Simulation summary

Compound	Symmetry	Case	Functional	Remark	WF [eV]
(110)-oriented Mg4La5Al surface	P4/mmm, no. 123	slab thickness = 8.2 Å	DFT (r2SCAN)	-	3.2
Zr2TaFe	-	(110)-cut slab, t ≈ 9 Å, outermost Fe atoms replaced with Co	BLYP	-	2.9
MoMnAs	-	(110)-cut slab, about 8 Å thick, orientation given in the ordered crystal's axes, with titanium in place of the outermost manganese	HSE12s	doubtful: this k-mesh is coarse for a metal	3.6
(110)-oriented W2Rh3Zn surface	P4/mmm, no. 123	slab thickness = 5.9 Å	DFT-PBEsol	-	4.8